Computed values

formula; space group; case; lab value; method; surface energy per unit area [J/m2]
(0001) 2H-molybdenum(IV) selenide surface; -; Se termination above Mo; -; r2SCAN+rVV10; 0.2
(100) W₅Ge₃ surface; I4/mcm; W termination above Ge; -; DFT (r2SCAN); 1.5
(100) Ho₂ZnS₄ surface; Pnma; Ho termination above 2 S; -; DFT (r2SCAN); 0.8
(010) titanium(IV) oxide-II surface; -; 2 O termination above Ti; TiO2 (rutile, P42/mnm): mean surface energy = 2.2 J/m² (calorimetry); DFT (r2SCAN); 1.1
vendidaite (Al₂(SO₄)(OH)₃Cl·6H₂O); -; (010) facet, 2 H termination above 2 O; -; r2SCAN+rVV10; 0.3
YNiSi3; Cmmm; (131) surface, ending in NiSi3 over 2 Y; -; DFT (r2SCAN); 1.4
(130) SrErCuS₃ surface; Cmcm; Cu termination above SrS; -; DFT (r2SCAN); 0.6
(001) α-molybdenum digermanide surface; -; Ge termination above Ge and Mo; -; DFT (r2SCAN); 1.7
(010) Ag₃NbSe₂S₂ surface; Cmm2; half a plane of Ag termination above S; -; r2SCAN+rVV10; 0.6
(100) Mg₂PdIn surface; P4/mmm; half a plane of Mg termination above PdIn; -; DFT (r2SCAN); 1.1
(100) ordered ZnSe₀.₂S₀.₈ surface; I-4m2; Zn₅SeS₄ termination above Zn₅SeS₄; -; DFT (r2SCAN); 0.5
(10-10) hexagonal perovskite Ba₅Ta₄O₁₅ surface; -; half a plane of O termination above Ba₂TaO₂; -; DFT (r2SCAN); 1.1
(001) CoGeS surface; P2₁/c; Ge termination above S; -; DFT (r2SCAN); 1.1
GdVO4; I41/a; (110) surface, ending in half a plane of O over half a plane of O and GdV; -; DFT (r2SCAN); 1.2
(0001) AgAsSeO₆ surface; P312; half a plane of Ag termination above 3 O; -; DFT (r2SCAN); 0.5
CaScO(BO₃); Pnma; (210) facet, 3 O termination above OB; -; DFT (r2SCAN); 0.8
SnS2; Fd-3m; (100) surface, ending in SnS2 over SnS2; -; DFT (r2SCAN); 0.4
CaNiGe2; Cmcm; (110) surface, ending in Ca over Ge; -; DFT (r2SCAN); 0.9
(110) NiGaGe surface; F-43m; half a plane of NiGaGe termination above NiGaGe; -; DFT (r2SCAN); 1.3
beta-InSe; P63/mmc; (0001) surface, ending in Se over In; -; r2SCAN+rVV10; 0.1
palladium monoselenide (PdSe); P4₂/m; (100) facet, half a plane of Pd termination above 2 Se; -; DFT (r2SCAN); 0.8
(101) ordered Ba₀.₅Sr₀.₅TiO₃ surface; P4/mmm; half a plane of BaO termination above TiO₂; -; DFT (r2SCAN); 1.1
Al5C3N; P63/mmc; (10-10) surface, ending in Al3C2 over Al4C2N2; -; DFT (r2SCAN); 1.8
iron monogermanide (FeGe); C2/m; (010) facet, FeGe termination above FeGe; -; DFT (r2SCAN); 1.3
(001) SrGeS₃ surface; C2/m; SrS₃ termination above 2 Ge; -; r2SCAN+rVV10; 0.4
(130) V₃GaN surface; Cmcm; Ga termination above 3 V; -; DFT (r2SCAN); 1.8
Sr5Ge3; I4/mcm; (112) surface, ending in half a plane of Sr over Sr; -; DFT (r2SCAN); 0.6
iron monoboride (FeB); Cmcm; (001) facet, half a plane of FeB termination above FeB; -; DFT (r2SCAN); 3.0
(10-10) 2H-barium manganese trioxide surface; P6₃/mmc; Ba termination above O; -; r2SCAN+U; 0.7
AgSbSO2F6; P21/c; (010) surface, ending in O (out of SO) over F, O, S (out of SO), 2 F, Ag (out of AgSb), Sb (out of AgSb), 2 F, O (out of SO), F, F, F, O, S (out of SO) and 2 F; -; DFT (r2SCAN); 0.2
(10-11) TmCd₂ surface; P6/mmm; Cd termination above Tm; -; DFT (r2SCAN); 1.0
(001) SmMn₂Si₂ surface; I4/mmm; half a plane of Sm termination above Si; -; DFT (r2SCAN); 1.7